r²SCAN+rVV10 run on bare W(110), reaction Ta(NtBu)(NMe2)3 → C10H26N4Ta* + H* (by C-H scission; Ta(NtBu)(NMe2)3 = (tert-butylimido)tris(dimethylamido)tantalum) at a full inhibitor layer of aniline (bound by aniline → C6H6N* + ½ H2; 2.7 per nm²), less one molecule per cell,, 1.48 nm² cell finished: r‡(C–H) for the reacting atoms = 1.51 Å, r‡(H–W) for the reacting atoms = 1.82 Å, r‡(C–W) for the reacting atoms = 2.54 Å